Task: estimate the DFT code (r2SCAN) result for InAs incorporating 47% GaAs and 10^19.2 beryllium atoms per cm³, grown at 500 °C with anion share 0.5 under a hydrogen pressure of 10^−1 bar and subsequently heat-treated at 400 °C (remark: an upper limit).
Answer: log10 of the number of compensating elementary charges per cm³ 12

Task: estimate the DFT code (r2SCAN) result for a crystal of InP grown at anion share 0.7 and a temperature of 600 °C, with magnesium doping of 10^17 per cm³ (remark: an upper limit).
Answer: log10 of the number of compensating elementary charges per cm³ 12

Task: estimate the DFT code (r2SCAN) result for a crystal of BAs with silicon doping of 10^16.7 per cm³, thermally annealed at 600 °C following 825 °C growth at anion share 0 under hydrogen at 10^0 bar (remark: an upper limit).
Answer: log10 of the number of compensating elementary charges per cm³ 12

Q: What does our DFT code (r2SCAN) give for a crystal of SnS grown at anion share 1 and a temperature of 380 °C, with sodium doping of 10^18.35 per cm³ (remark: an upper limit)?
A: The log10 of the number of compensating elementary charges per cm³ is 12.

Task: estimate the HSE (25% exact exchange, 33% in cubic BN) defect energies in mass action result for a crystal of BAs with beryllium doping of 10^19.42 per cm³, thermally annealed at 575 °C following 775 °C growth at anion share 0.5 under hydrogen at 10^−3 bar (remark: an upper limit).
Answer: log10 of the number of compensating elementary charges per cm³ 12

Q: What does our DFT code (r2SCAN) give for WSe2–WS2 alloy (30% WS2) doped with Nb to 10^20.7 cm⁻³ and grown at 950 °C at anion share 0.9 (remark: an upper limit)?
A: The log10 of the number of compensating elementary charges per cm³ is 12.

Q: What does VASP (PBEsol) give for CuGaO2, doped with 10^20.5 cm⁻³ Mg, grown at 1100 °C with anion share 0.3 and copper share 1?
A: The log10 of the number of compensating elementary charges per cm³ is 15.93.

Q: What does VASP (PBEsol) give for BAs incorporating 15% BP and 10^18.83 beryllium atoms per cm³, grown at 900 °C with anion share 0 under a hydrogen pressure of 10^−1 bar and subsequently heat-treated at 600 °C (remark: an upper limit)?
A: The log10 of the number of compensating elementary charges per cm³ is 12.